Calculated properties

- lead film strained to the in-plane lattice constant of monolayer MoS2: GGA-PBEsol (remark: the same calculation in r2SCAN+rVV10 missed its lab check on wetting; the program warned about an electronic state) Eb(1 ML) = (E_slab + N E_atom − EML/slab)/N 2.79 eV
- pseudomorphic Rh on Ag(111): r2SCAN+rVV10 in VASP (remark: this method missed its lab check on wetting) Eb(1 ML) = (E_slab + N E_atom − EML/slab)/N 4.75 eV, energy cost per atom of placing the first monolayer in the second layer, with the substrate's top layer above it -0.39 eV
- coherently strained Ni film on bare TaC(100): rev-vdW-DF2 (remark: the same calculation in r2SCAN+rVV10 missed its lab check on wetting; the program warned about an electronic state) Eb(1 ML) = (E_slab + N E_atom − EML/slab)/N 4.25 eV
- pseudomorphic Pd on Fe(100): RPBE (remark: the same calculation in r2SCAN+rVV10 missed its lab check on wetting) Eb(1 ML) = (E_slab + N E_atom − EML/slab)/N 3.78 eV, energy cost per atom of placing the first monolayer in the second layer, with the substrate's top layer above it 0.69 eV
- coherent epitaxial Ni film on Ag(111): rev-vdW-DF2 (remark: the same calculation in r2SCAN+rVV10 missed its lab check on wetting; the program warned about an electronic state) Eb(1 ML) = (E_slab + N E_atom − EML/slab)/N 3.77 eV
- coherent epitaxial Pd film on Zn(0001): RPBE (remark: the same calculation in r2SCAN+rVV10 missed its lab check on wetting) Eb(1 ML) = (E_slab + N E_atom − EML/slab)/N 3.09 eV, energy cost per atom of placing the first monolayer in the second layer, with the substrate's top layer above it -0.41 eV
- coherent epitaxial Nb film on Mg(0001): rev-vdW-DF2 (remark: the same calculation in r2SCAN+rVV10 missed its lab check on wetting; the program warned about an electronic state) Eb(1 ML) = (E_slab + N E_atom − EML/slab)/N 5.50 eV
- pseudomorphic Pt on bare TiN(111), ending in Ti: rev-vdW-DF2 (remark: the same calculation in r2SCAN+rVV10 missed its lab check on wetting; the program warned about an electronic state; the slab's magnetism may be an artefact) Eb(1 ML) = (E_slab + N E_atom − EML/slab)/N 7.28 eV
- coherent epitaxial Pd film on Ir(111): RPBE (remark: the same calculation in r2SCAN+rVV10 missed its lab check on wetting) Eb(1 ML) = (E_slab + N E_atom − EML/slab)/N 3.41 eV, energy cost per atom of placing the first monolayer in the second layer, with the substrate's top layer above it 0.58 eV
- pseudomorphic Pd on Ti(0001): RPBE (remark: the same calculation in r2SCAN+rVV10 missed its lab check on wetting; the slab's magnetism may be an artefact) Eb(1 ML) = (E_slab + N E_atom − EML/slab)/N 4.39 eV, energy cost per atom of placing the first monolayer in the second layer, with the substrate's top layer above it 0.63 eV
- pseudomorphic Pd on Mg(0001): r2SCAN+rVV10 (remark: this method missed its lab check on wetting) Eb(1 ML) = (E_slab + N E_atom − EML/slab)/N 4.46 eV, energy cost per atom of placing the first monolayer in the second layer, with the substrate's top layer above it -0.89 eV
- coherent epitaxial Pb film on Zr(0001): GGA-PBEsol (remark: the same calculation in r2SCAN+rVV10 missed its lab check on wetting; the program warned about an electronic state) Eb(1 ML) = (E_slab + N E_atom − EML/slab)/N 4.12 eV
- coherent epitaxial Co film on Ni(111): r2SCAN+rVV10 (remark: this method missed its lab check on wetting) Eb(1 ML) = (E_slab + N E_atom − EML/slab)/N 4.79 eV, energy cost per atom of placing the first monolayer in the second layer, with the substrate's top layer above it -0.17 eV
- coherently strained Pd film on bare TiC(100): RPBE (remark: the same calculation in r2SCAN+rVV10 missed its lab check on wetting) Eb(1 ML) = (E_slab + N E_atom − EML/slab)/N 3.04 eV
- coherent epitaxial Cu film on W(110): r2SCAN+rVV10 in VASP (remark: this method missed its lab check on wetting) Eb(1 ML) = (E_slab + N E_atom − EML/slab)/N 4.38 eV, energy cost per atom of placing the first monolayer in the second layer, with the substrate's top layer above it 1.43 eV
- coherent epitaxial Pt film on Al(110): GGA-PBEsol (remark: the same calculation in r2SCAN+rVV10 missed its lab check on wetting; the program warned about an electronic state; the first layer mixes with or tears the substrate; includes a change of the substrate itself) Eb(1 ML) = (E_slab + N E_atom − EML/slab)/N 8.44 eV